We ran PBEsol on He in an interstitial position in YbRh2Ge2 (space group P4/nmm) and found that its binding energy for single-He insertion is -1.97 eV, its excess volume of the cell with one added He atom over the pristine cell is 4.8 Å^3 and its ΔM_tot of the cell on adding one He atom is 0.00 Bohr magnetons.